First-principles data

| compound | method | remark | result |
|---|---|---|---|
| BiGaO3(001) deposited on Ta3N5(110) | r2SCAN+rVV10 | - | work of separation 1.57 J m-2; minimum interfacial distance 1.94 Å; interface dipole 0.187 eV |
| PdAs2(110) deposited on LaOF(100), lattice match 4 | r2SCAN+rVV10 | this method failed a lab check: work of separation | work of separation 0.726 J m-2 |
| cubic La2O3(110) deposited on LaTaO4(100) | r2SCAN+rVV10 | - | work of separation 2.06 J m-2; minimum interfacial distance 2.33 Å; interface dipole -1.58 eV |
| tetragonal HfO2(100) deposited on cubic ZnS(100) | r2SCAN+rVV10 | - | work of separation 1.16 J m-2; minimum interfacial distance 1.96 Å; interface dipole -0.887 eV |